- Au5Ti (P-62m): HISS incompressibility 159 GPa
- NbAu (P4/mmm): HISS incompressibility 201 GPa
- SrLi4Sb2 (R-3m): DFT-PBEsol incompressibility 32 GPa
- TlKRb2Br4 (P2/m): DFT-PBEsol incompressibility 16 GPa
- Li3Fr2I5 (C2/m): PET-MAD-S 1.6+D3(BJ) (machine-learned potential) incompressibility 13 GPa
- PbLiBr3 (P21/m): SevenNet-0 (machine-learned potential) incompressibility 4 GPa
- TaRhPt (P63/mmc): PET-OMat-S (machine-learned potential) incompressibility 243 GPa
- AlAgSeTe (I212121): DFT-PBEsol incompressibility 54 GPa
- BeRb2Cs2AsP (R3m): PET-OMAD-S (machine-learned potential) incompressibility 16 GPa
- CaAg4P2 (R-3m): DFT-PBEsol incompressibility 82 GPa
- MgCaK2As2 (P-4m2): DFT-PBEsol incompressibility 27 GPa
- YLu5O9 (P31m): SevenNet-0 (machine-learned potential) incompressibility 161 GPa
- TlHCl2 (R-3m): DFT-PBEsol incompressibility 15 GPa
- GaCdCuTe3 (Cm): DFT-PBEsol incompressibility 50 GPa
- ZnHg3S3Se (R3m): DFT-PBEsol incompressibility 60 GPa
- Ga4P2AsSb (I-4): DFT (r2SCAN) incompressibility 73 GPa
- GaY3Se2 (Immm): hybrid DFT (HSE06) incompressibility 72 GPa
- Sc5AuS8 (F-43m): PET-OMAD-S+D3(BJ) (machine-learned potential) incompressibility 81 GPa
- PtNiCu2 (P4/mmm): DFT-PBEsol incompressibility 213 GPa
- SnPbAg2Cl6 (R3): DFT (LDA) incompressibility 29 GPa
- MgBePb2As4 (I-4): DFT-PBEsol incompressibility 52 GPa
- SnGa2Te4 (C2/m): DFT-PBEsol incompressibility 27 GPa
- In2ScN3 (P-3m1): DFT-PBEsol incompressibility 191 GPa
- ZnPtSr2 (R3m): DFT-PBEsol incompressibility 27 GPa